First-principles data

According to DFT-HSE06, an O–Sn defect pair (O_i–Sn_Ga) in monoclinic indium gallium zinc oxide in No. 10 (Ga and Zn ordered in rows, charge 0, spin 1/2, about C1 symmetry, nucleus: Zn with 5 O at 1.94 to 2.14 Å, 2.14 Å from the atom with the most spin, mean of 2 alike) (remark: this charge is never the stable one; the sign means little, as η is near 1) has a quadrupole coupling eQVzz/h of ⁶⁷Zn of -18.1 MHz and a field-gradient asymmetry η of 0.96.
According to DFT-HSE06, substitutional Pt on the Zn site (PtZn) in zinc monoxide (charge +2, spin 1, about C3v symmetry, nucleus: Zn with 4 O at 1.94 to 2.02 Å, 3.36 Å from the atom with the most spin, mean of 6 alike) (remark: the ground state is unsure) has a quadrupole coupling eQVzz/h of ⁶⁷Zn of 17.3 MHz, a field-gradient asymmetry η of 0.13, a net spin on the atom (in its Voronoi cell) of 0.008 electrons, a net s spin on the atom (in its PAW sphere) of -0.001 electrons, a net p spin on the atom (in its PAW sphere) of 0.001 electrons and a net d spin on the atom (in its PAW sphere) of 0.008 electrons.